Calculated properties

HSE06+D3(BJ) gives Al3InSbAs3 (R3m) a calculated band gap Eg of 1.22 eV. PBE+U gives the (100) surface of MgCoO2 (Pmn21) (4.9 Å film) (remark: not the ground state) a largest single-site spin moment (m_max) of 2.621 μ_B.